Simulation summary

| crystal | symmetry | system | functional | remark | result |
|---|---|---|---|---|---|
| IrAl | No. 221 | N trapped at a vacancy of Ir, N coordinated by 4 Al and 1 Ir | r2SCAN | not checked against measurements; the real crystal is probably full of vacancies, unlike this ideal one | E_b of interstitial N to the vacancy (no ZPE, E_b > 0 for attraction) 2.50 eV; E_b of interstitial N to the vacancy (with ZPE, E_b > 0 for attraction) 2.50 eV |
| clean Si(100)-p(2×2) with buckled dimers | - | band of the Mo-O stretch of O bonded to Mo and Si (mixed with the skeletal bend at Si bonded to O and three Si; one mode per cell) at the reacting site after the step MoO2Cl2 → MoO2Cl* + Cl*, supercell cross-section 1.2 nm² | rev-vdW-DF2 | the product may have lower forms | mean bond distance of the stretching bonds 1.914 angstrom |
| an O vacancy in a stack of monoclinic HfO2(010) between Pt(111) electrodes | - | 7.1 Å from the electrode's outer plane at interface 1, in the monoclinic HfO2, at a site bonded to 3 Hf, 9.4×10¹³ per cm² | LAK | one site in one model; includes a wider rearrangement of the stack; a lone defect's would differ; includes a false magnetism of the electrode; far spins add noise; not checked against measurements | defect formation energy for electrons exchanged with the electrode Fermi level, with respect to O2 molecules 5.13 eV; ΔE_scav for O from this site to an interstitial position in the bulk-like part of the electrode (< 0 favourable) 6.39 eV; segregation energy of this site's O to the nearer interface (negative = segregation favored) 2.84 eV |
| a free-standing (011) film of 8 cation layers cut from polar orthorhombic (Pca21) ZrO2 | - | polar axis c, at +3% biaxial strain, with 1 × (OH⁻ added on the positive face and H⁺ added on the negative face) per 40 Å² cell | PBEsol on r²SCAN+rVV10 geometries | not checked against measurements | energy of the equally strained parent crystal relative to the unstrained bulk monoclinic (P21/c) phase 121.8 meV per cation |